formula  symmetry  system  method  remark  result  experiment
Ta₂C  Pbcn  (111) facet  r2SCAN  -  E_surf 3.06 J m⁻²  -
Ni₂Pt₇  I4/mmm  (109) facet  r2SCAN  -  workfunction 5.43 eV  -
LaTa2Ru3  R3m  -  r2SCAN  -  shear modulus μ 43 GPa; elastic modulus 115 GPa  -
SrO  R3̄m  -  r2SCAN  -  total magnetic moment per atom 0.00 μB per atom  -
Zr3Si4SbSe  Amm2  -  r2SCAN  -  shear modulus μ 90 GPa; elastic modulus 216 GPa  -
BaIrAl₂  Cmcm  -  r2SCAN  -  formation energy -0.69 eV per atom  -
Ca₄Y₇Bi₄NbS₈  P3m1  (011̄1) facet  r2SCAN  on the Ca2Y3Bi2S4 side of (01−11), next to Nb  r2SCAN activation energy for dissociation of adsorbed H₂ 0.34 eV; TS energy for H₂ bond scission calculated with the r2SCAN meta-GGA -0.02 eV  -
SrLaMgFeO5  P4mm  -  HSE06  -  computed band-gap energy 3.69 eV  -
Ba2GeSi3  Pnma  -  r2SCAN  -  shear modulus μ 21 GPa; elastic modulus 52 GPa  -
MnPdHg  P2₁/m  -  r2SCAN  -  largest atom-resolved magnetic moment 4.16 μB; spontaneous magnetization 0.00 T; magnitude of the spin polarisation P at the Fermi energy 0.00 %; E(lowest non-FM order) − E(FM) -48.2 meV per magnetic atom  -
Ba₄₀MoGeBi₁₄O₁₆  I4/mmm  -  r2SCAN+rVV10  -  mean atomic volume 33.9 Å^3/atom  -
Ba₇CaAl₁₂GeO₂₄  R3m  -  r2SCAN  -  crystallographic density Dx 3.34 g/cm3; cohesive energy (E_coh) 6.06 eV per atom  -
Zn₂GeO₄  P4₁22  -  HSE06  -  computed direct band gap 3.73 eV  Zn2GeO4 (R-3): band gap = 4.68 eV
OsSiTe  Pmn2₁  -  r2SCAN+rVV10  -  bulk modulus 156 GPa  -
half-Heusler ZrIrAs  F4̄3m  Heᵢ defect  r2SCAN  in a cell of 12 atoms  binding energy Eb of one inserted He atom -0.97 eV; relaxation volume of one He interstitial 2.4 Å3  -
PtTl₂  I4/mcm  (301) facet  r2SCAN+rVV10  -  workfunction 3.83 eV  -
RbScO2  P63/mmc  -  HSE06  -  computed band-gap energy 5.10 eV  -
Zn₂SnSiP₄  I4̄  -  HSE06  -  computed band-gap energy 1.95 eV  -
GaRhSe3  R3m  -  r2SCAN+rVV10  -  crystallographic density Dx 6.24 g/cm3; energy above the convex hull of competing phases 24 meV atom⁻¹; cohesive energy (E_coh) 3.98 eV per atom  -
Mg9In14GeS32  Cmm2  -  r2SCAN  -  computed band-gap energy 1.72 eV  -
RbBa₃Te₃Br  P4/mmm  V_Br (q = 0) defect  r2SCAN+rVV10  -  total magnetic moment change ΔM upon vacancy formation 0.99 μB  -
NaLi₄Cu₅Te₅  I4̄  -  r2SCAN+rVV10  -  total magnetic moment per atom 0.00 μB per atom  -
Ce3Pd2O8  I4/mmm  -  r2SCAN  -  shear modulus μ 57 GPa; elastic modulus 153 GPa  -
SrCaNi₂B₂N₂  P2₁/m  -  r2SCAN+rVV10  -  surface energy of the most stable facet and termination 0.79 J m⁻²; work function ϕ of the energetically favoured termination of the easiest-to-form crystal face 1.72 eV  -